Computed values

r2SCAN with semicore states gives an O atom (bonded to 1 In, 1 Ga and 2 Zn at 1.85 to 2.14 Å) in amorphous InGaZnO4 of low density (5.53 g/cm³) (defect-free, quenched sample 3) (remark: such values missed their lab check; a learned potential made the glass) a ¹⁷O quadrupole coupling constant (C_Q) of -2.05 MHz.
r2SCAN meta-GGA gives an O atom (bonded to 4 In; 2.47 Å from the defect) at an O vacancy (charge +2; the missing O was bonded to 2 In and 1 Ga; nearest metals In at 2.4 Å, In at 2.5 Å, Ga at 3.0 Å, In at 3.2 Å and Ga at 3.4 Å) in amorphous ternary oxide containing indium and gallium in a mole ratio of 3 to 1 (remark: such values missed their lab check; a learned potential made the glass) a ¹⁷O quadrupole coupling constant (C_Q) of -2.21 MHz and a η (EFG) of 0.60.
HSE06 on r2SCAN geometries predicts that an O atom (neighbours Ga at 1.82 Å (which has 4 O), Zn at 1.99 Å (4 O), In at 2.09 Å (5 O); 2.85 Å from the defect) at an O vacancy (charge +2; the missing O was bonded to 2 In and 1 Ga; nearest metals In at 2.2 Å, Ga at 2.9 Å, Zn at 3.2 Å, In at 3.4 Å and Ga at 3.8 Å) in amorphous In-Ga-Zn oxide (In:Ga:Zn = 2:1:1) (remark: such values missed their lab check; a learned potential made the glass) has a ¹⁷O quadrupole coupling constant (C_Q) of 5.91 MHz and a η (EFG) of 0.19.
LAK on r2SCAN geometries gives an O atom (bonded to 3 In and 1 Ga; 3.09 Å from the defect) at interstitial H (charge -1; as a hydroxyl; nearest metals Ga at 2.6 Å, In at 2.6 Å, Ga at 2.6 Å, In at 2.7 Å and Ga at 3.1 Å) in amorphous InGaZnO_x (In/Ga/Zn molar ratio 2/2/1) (remark: such values missed their lab check; a learned potential made the glass; it may ionize in a larger cell; metals trap two of the electrons, and in HSE06 such forms are almost never as stable as charge +1) a ¹⁷O quadrupole coupling constant (C_Q) of 2.28 MHz.
LAK on r2SCAN geometries predicts that an O atom (bonded to 1 In, 1 Ga and 1 Zn; 3.59 Å from the defect) at interstitial H (charge +1; as a hydroxyl; nearest metals Ga at 2.4 Å, Ga at 2.6 Å, In at 2.8 Å, Zn at 3.1 Å and In at 3.3 Å) in amorphous In-Ga-Zn oxide (In:Ga:Zn = 1:1:2) (remark: such values missed their lab check; a learned potential made the glass) has a ¹⁷O quadrupole coupling constant (C_Q) of 5.01 MHz.
r2SCAN meta-GGA predicts that an O atom (bonded to 3 Ga at 1.88 to 1.96 Å) in amorphous InGaZnO_x (In/Ga/Zn molar ratio 1/3/2) (defect-free, quenched sample 4) (remark: such values missed their lab check; a learned potential made the glass) has a ¹⁷O quadrupole coupling constant (C_Q) of 4.59 MHz and a η (EFG) of 0.62.
r2SCAN with semicore states gives an O atom (bonded to 4 Zn at 1.94 to 1.97 Å) in amorphous ternary oxide containing indium and zinc in a mole ratio of 1 to 1 (defect-free, quenched sample 1) (remark: such values missed their lab check; a learned potential made the glass) a ¹⁷O quadrupole coupling constant (C_Q) of 1.96 MHz.
LAK on r2SCAN geometries gives an O atom (bonded to 1 In, 1 Ga and 2 Zn; 2.92 Å from the defect) at an O vacancy holding one H (charge +1; as H on metal; the missing O was bonded to 1 Ga and 2 Zn; nearest metals Ga at 1.7 Å, Zn at 1.9 Å, Zn at 2.9 Å, Ga at 3.4 Å and Zn at 3.4 Å) in amorphous In-Ga-Zn oxide (In:Ga:Zn = 1:1:4) (remark: such values missed their lab check; a learned potential made the glass) a ¹⁷O quadrupole coupling constant (C_Q) of 3.48 MHz.
HSE06 on r2SCAN geometries gives an O atom (bonded to 1 In, 1 Ga and 1 Zn; 3.01 Å from the defect) at interstitial H (charge +1; as a hydroxyl; nearest metals Zn at 2.5 Å, Zn at 2.5 Å, In at 2.5 Å, Ga at 2.8 Å and Ga at 2.8 Å) in amorphous InGaZnO_x (In/Ga/Zn molar ratio 4/2/3) (remark: such values missed their lab check; a learned potential made the glass) a ¹⁷O quadrupole coupling constant (C_Q) of 3.27 MHz.
LAK on r2SCAN geometries gives an O atom (bonded to 1 In, 1 Ga and 1 Zn; 3.30 Å from the defect) at interstitial H (charge +1; as a hydroxyl; nearest metals Ga at 2.4 Å, Zn at 2.7 Å, Zn at 2.8 Å, Zn at 2.9 Å and Ga at 3.0 Å) in amorphous In-Ga-Zn oxide (In:Ga:Zn = 3:1:1) (remark: such values missed their lab check; a learned potential made the glass) a ¹⁷O quadrupole coupling constant (C_Q) of 5.14 MHz.
r2SCAN meta-GGA gives an O atom (bonded to 1 Ga and 2 Zn; 2.77 Å from the defect) at an O vacancy holding one H (charge +1; as H on metal; the missing O was bonded to 2 In and 2 Zn; nearest metals Zn at 1.9 Å, In at 2.1 Å, In at 2.9 Å, Zn at 3.1 Å and Ga at 3.1 Å) in amorphous InGaZnO_x (In/Ga/Zn molar ratio 3/1/2) (remark: such values missed their lab check; a learned potential made the glass) a ¹⁷O quadrupole coupling constant (C_Q) of -4.52 MHz and a η (EFG) of 0.71.
HSE06 on r2SCAN geometries gives an O atom (bonded to 3 Ga; 3.74 Å from the defect) at an O vacancy holding two H (charge +2; as one H on metal and a hydroxyl; the missing O was bonded to 3 Ga; nearest metals Ga at 1.8 Å, Ga at 1.9 Å, Ga at 2.4 Å, Ga at 3.1 Å and Ga at 3.5 Å) in amorphous Ga2O3 (remark: such values missed their lab check; a learned potential made the glass) a ¹⁷O quadrupole coupling constant (C_Q) of 6.04 MHz.